DFT results

Crystal	Symmetry	Case	Method	DFT (RPBE) adsorption energy for H* [eV]	RPBE adsorption energy of CH₃ [eV]	RPBE adsorption energy of H relative to that of CH₃ [eV]
Ti₅Fe₃	Im3̄m	(110)-oriented surface, slab: large	RPBE	-0.84	0.04	-0.87